the gas-phase dissociative ionization e⁻ + Mg(OH)(OMe) → Mg(OH)⁺ + OCH3 + 2 e⁻ by r²SCAN-D4//ωB97X-D3(BJ) (remark: not checked against measurements) → thermochemical onset at 0 K 11.25 eV
the gas-phase dissociative ionization e⁻ + HfMeF → HfMe + F⁺ + 2 e⁻ by B2GP-PLYP-D3(BJ)//ωB97X-D3(BJ) (remark: not checked against measurements; the spin-orbit correction may lower a closed shell slightly too much) → thermochemical onset at 0 K 24.21 eV
gas-phase dissociative ionization e⁻ + GeMeCl3 → GeMeCl2⁺ + Cl + 2 e⁻ by ωB97M-V//ωB97X-D3(BJ) (remark: not checked against measurements) → thermochemical onset at 0 K 11.67 eV
gas-phase ion-pair formation e⁻ + ZrEt4 → ZrEt3⁺ (rearranged) + C2H5⁻ + e⁻ by ωB97M-V//ωB97X-D3(BJ) (remark: not checked against measurements) → thermochemical onset at 0 K 8.11 eV
electron-induced dipolar dissociation of gaseous GeClBr into Br⁻ and GeCl⁺ by r²SCAN-D4//ωB97X-D3(BJ) (remark: not checked against measurements) → thermochemical onset at 0 K 7.71 eV
gas-phase electron-impact dissociative ionization Al(SiH<sub>3</sub>) + e⁻ → Al⁺ + SiH<sub>3</sub> + 2e⁻ by PBE0-D3(BJ)//ωB97X-D3(BJ) (remark: not checked against measurements) → thermochemical onset at 0 K 8.44 eV
electron ionization of gaseous SiCl with loss of a neutral chlorine atom to leave Si⁺ + 2e⁻ by CCSD(T)//ωB97X-D3(BJ) (remark: not checked against measurements) → thermochemical onset at 0 K 12.44 eV
the gas-phase dissociative electron attachment e⁻ + Si(CH2tBu)Cl3 → SiCl3⁻ + CH2tBu by B2GP-PLYP-D3(BJ)//ωB97X-D3(BJ) (remark: not checked against measurements) → thermochemical onset at 0 K 0.96 eV